First-principles data

With r²SCAN+rVV10, we obtain for Sr3H3I2Br (Pmm2) a modulus of rigidity (G) of 18.4 GPa and a Young's modulus E of 45.4 GPa. With r2SCAN, we obtain for KTeF₅ (potassium pentafluorotellurate) (Pbcm) a modulus of rigidity (G) of 9 GPa and a Young's modulus E of 23 GPa.